First-principles data

crystal, symmetry, method, remark, result
monoclinic Cu₂GeSe₃ (010) covered by rhombohedral BiAlO₃ (112̄0), -, r2SCAN+rVV10 with HSE06 band edges, this method missed its lab check, ΔEc (BiAlO₃ relative to Cu₂GeSe₃) 0.15 eV
Cu-Au-Ga compound Cu₂Au₄Ga, "I4/mmm, #139", DFT (r2SCAN), -, absolute value of the nuclear quadrupole coupling constant of gold 188 MHz; highest-frequency Au NQR line 103 MHz